Calculated properties

At the PBE0-D3(BJ)//ωB97X-D3(BJ) level, the gas-phase dissociative ionization e⁻ + IrCp(cod) → Ir(cod)⁺ + Cp + 2 e⁻ (cod: 1,5-cyclooctadiene) (remark: not checked against measurements) shows a thermodynamic threshold (T = 0 K) of 10.72 eV. At the HSE06 hybrid DFT level, a C atom (bonded to 1 H at 1.09 Å and 3 Si at 1.86 to 1.87 Å; 0.8 Å into the 4H-SiC from the interface at the C face (000-1) of 4H-SiC) in a stack of SiO2/4H-SiC stack with (0001) and (000-1) interfaces (model 2) (remark: one small model of the interface) shows a q_IAO(C) in the ground state of -1.00 e. At the a collision-limit estimate on ωB97M(2)//PBE0-D3(BJ) level, the gas-phase reaction SeCl(SH) → SeCl + SH (remark: not checked against measurements) shows an upper-limit estimate of log10(k∞ / s⁻¹) at T = 200 °C of -9.6, an upper-limit estimate of log10(k∞ / s⁻¹) at T = 300 °C of -5.0 and an upper-limit estimate of log10(k∞ / s⁻¹) at T = 400 °C of -1.8. At the r²SCAN+rVV10 level, wurtzite ZnO with Na on 4.17% of the cation sites and In on 4.17% of the cation sites (stress-free, one quasi-random Zn44Na2In2O48 cell) (remark: not checked against measurements) shows a static dielectric constant perpendicular to c at fixed strain of 8.79 and a static dielectric constant parallel to c at constant strain, ε∥^S of 9.80. According to HISS, W_Ga with an additional F near the a-SiO2/a-InGaZnO4 interface, model 2 (6.8 Å into the a-InGaZnO4 from interface 1) (remark: one site in one model; includes a wider rearrangement of the stack; not checked against measurements) has an E_bind of F (isolated-atom reference, positive = stable against loss of the atom), EF at the amorphous InGaZnO4 VBM of 1.18 eV, a binding energy of F relative to a free F atom (positive if bound), Fermi level at midgap of amorphous InGaZnO4 of 2.96 eV and a binding energy Eb referenced to an isolated F atom, positive for a bound state, for the Fermi level at the conduction band minimum of amorphous InGaZnO4 of 4.74 eV. According to r²SCAN+rVV10, a shorted capacitor of polar (Pca21) Hf0.5Zr0.5O2 (111) between Ru(0001) electrodes (6 cation planes thick, ordered alloy, hcp Ru strained to fit the film, abrupt single-domain model, polarization counted from cubic fluorite, with 1/2 F added for each outermost cation at its top interface, polarized away from the top interface, at the interface that the polarization points toward) (remark: not checked against measurements) has a 2D density of O(film)···Ru(electrode) close contacts of 6.6 per nm², a shortest contact distance between film O and electrode Ru atoms of 2.04 angstrom, an average O(film)–Ru(electrode) contact distance of 2.09 angstrom, a 2D density of Zr(film)···Ru(electrode) close contacts of 17.7 per nm², a shortest contact distance between film Zr and electrode Ru atoms of 2.95 angstrom and an average Zr(film)–Ru(electrode) contact distance of 3.40 angstrom. According to optB88-vdW//rev-vdW-DF2, cyclo[CH2CH2CH2CH2CH2CH2CH2CH2] adsorbed on Rh(211) (remark: the same calculation in rev-vdW-DF2 missed its lab check on binding energies) has a G_ads (harmonic), 10 Pa, 200 °C of 0.10 eV, a G_ads (harmonic), 10 Pa, 300 °C of 0.35 eV and a G_ads (harmonic), 10 Pa, 400 °C of 0.61 eV. According to r2SCAN meta-GGA, an O vacancy with added 2 H near the interface of amorphous Al2O3 on amorphous InGaZnO4 (0.4 Å into the amorphous Al2O3 from interface 2) (remark: one site in one model; includes a wider rearrangement of the stack; an unsure charge correction; a lower structure may be missing; not checked against measurements) has an Eb relative to 2 free H atoms (positive if bound), at fixed charge q = +2 of 5.07 eV.